r2SCAN+rVV10 run on TiSnTe (P4/nmm) finished: density = 7.34 g/cc, energy relative to the most stable decomposition products = 95 meV/atom, cohesive energy of the solid = 4.12 eV atom⁻¹, electronic DOS g(EF) = 0.36 per eV per atom
r2SCAN+rVV10 run on RbZnAs (P4/nmm) finished: formation energy per atom = -0.53 eV atom⁻¹
r2SCAN run on Ca2 Ga1 Ge3 (P6_3mc, #186) finished: density = 4.45 g/cc, cohesive energy of the solid = 3.64 eV atom⁻¹, electronic DOS g(EF) = 0.216 per eV per atom
PBEsol, at 300 K with vibrations run on B1 Bi1 Mg1 Pd6 (F-43m, #216) finished: atomic volume at 300 K with phonon contributions (PBEsol) = 15.35 Å^3/atom
phonons alone in r2SCAN, at 300 K run on Al1 Cu3 (P6_3/mmc, #194) finished: r2SCAN electron mean free path at 300 K = 20.2 nm
r2SCAN run on chalcopyrite ZnGeP2 (I-42d) finished: clamped-ion dielectric permittivity ε(∞) = 10.52; vs experiment: electronic permittivity = 10.07 (chalcopyrite)
HSE06 run on Al2 Li1 N4 Ta1 (I-4, #82) finished: calculated energy gap = 4.33 eV
r2SCAN run on Al1 Li8 N1 (P3m1, #156) finished: cell volume per atom = 17.7 Å^3/atom
r2SCAN with independent particles and HSE06's gap, where absorption reaches 1 per μm run on NASICON-type NaTi2(AsO4)3 (remark: 0.38 eV above the gap) finished: threshold energy hν for an absorption coefficient of 1 per micron = 4.70 eV
HSE06 run on LiNbO3-type ZnSnO3 (R3c, #161) finished: calculated minimum direct energy gap = 3.20 eV, density = 6.87 g/cc, energy relative to the most stable decomposition products = 42 meV/atom; vs experiment: band gap = 3.4 eV
HSE06 run on Cs1 F3 Sn1 (R3c, #161) finished: calculated minimum direct energy gap = 4.77 eV
r2SCAN run on Th2N2S (P-3m1) finished: static dielectric constant κ = 21.8
r2SCAN+rVV10 run on As3 K1 Mn4 (R-3m, #166) finished: net magnetization = 0.00 Bohr magnetons per atom
r2SCAN+D4 run on As1 Au1 Si1 (R3m, #160) finished: net magnetization = 0.00 Bohr magnetons per atom
a fit to the RPA's screening (on r2SCAN's bands) run on H6 Na2 Pt1 (Fm-3m, #225) finished: screening wavenumber = 1.21 Å⁻¹
r2SCAN, from the optical spectrum run on Au2 Ca1 Y1 (Fm-3m, #225) finished: ħω_p (Drude) = 6.19 eV
r2SCAN run on FeGaN2 (I-42d) finished: DOS effective mass of electrons mde = 6.09 m₀, electron effective mass in the lightest direction = 2.25 m₀, heaviest principal electron mass = 48.32 m₀, energy separation to the next conduction band at the CBM = 0.65 eV, m*_DOS,h = 2.85 m₀, hole effective mass in the lightest direction = 1.12 m₀
a calculation of effective masses (r2SCAN on HSE06's structure, without spin-orbit coupling) run on Ba1 O6 Pb1 Sn2 (R3, #146) finished: average effective mass of holes = 2.57 m₀, DOS effective mass of electrons mde = 0.53 m₀, electron effective mass in the lightest direction = 0.54 m₀, heaviest principal electron mass = 0.54 m₀, energy separation to the next conduction band at the CBM = 1.88 eV, m*_DOS,h = 7.19 m₀
vdW-DF-cx run on K2InBr3 (Immm) finished: calculated energy gap = 2.88 eV
PBEsol with the coupling to phonons run on Al1 Pt7 (P4/mmm, #123) finished: γ = 33.47 mJ/(mol K²)
r2SCAN run on 2H-SnS2 finished: density = 4.14 g/cc, energy relative to the most stable decomposition products = -82 meV/atom, cohesive energy of the solid = 3.55 eV atom⁻¹; vs experiment: density = 4.5 g/cm³ (288 to 298 K), cohesive energy = 3.49 eV per atom (heats of formation)
r2SCAN+rVV10 run on Ba1 Cl2 N2 Sr3 (R3m, #160) finished: static dielectric constant κ = 16.1
r2SCAN run on Au3 Si1 Tl1 (P4/nmm, #129) finished: density = 12.71 g/cc, cohesive energy of the solid = 3.45 eV atom⁻¹, electronic DOS g(EF) = 0.228 per eV per atom
r2SCAN run on Al1 Ba1 H1 Sn1 (P3m1, #156) finished: net magnetization = 0.00 Bohr magnetons per atom